DFT results

compound, space group, theory, remark, formation energy per atom [eV/atom], experiment
ordered CdS0.4Se0.2Te0.4, No. 160, PET-MAD-S 1.6 (machine-learned potential), -, -0.7, -
wurtzite CdSe, No. 186, BLYP+D3(BJ), -, -0.6, formation enthalpy = -0.705 eV/atom (hexagonal)
ClNOs2P2, No. 7, PET-OMAD-S (machine-learned potential), -, 0.0, -
ZrRuV, P-62m, PET-MAD-S 1.6 (machine-learned potential), -, -0.2, -
ScTaGaAl, Pmm2, GGA-PBE, doubtful: it includes the strain energy of another functional's geometry, -0.3, -
MoS4Zr, No. 8, PBE+D3(BJ), -, -1.1, -
CoMnP, No. 62, r²SCAN, doubtful: it includes the strain energy of another functional's geometry, -0.7, -
ordered CdS0.5Se0.5, No. 123, PET-OMAD-S (machine-learned potential), -, -0.5, -
rock-salt HfN, Fm-3m, RPBE, doubtful: it includes the strain energy of another functional's geometry, -1.7, "formation enthalpy = -88.2 kcal/mol (B1, 298 K)"
MgZnO2, P3m1, SevenNet-0+D3(BJ) (machine-learned potential), -, -2.1, -
B4IrMn, No. 25, GGA-PBEsol, doubtful: it includes the strain energy of another functional's geometry, -0.3, -
ordered CuS0.5Te0.5, No. 99, PBE+D3(BJ), -, -0.1, -